1. lead chloroplatinate (space group R-3m): HSE computed least direct gap 2.70 eV
2. bismuth orthoborate (space group R3m): HSE computed least direct gap 4.65 eV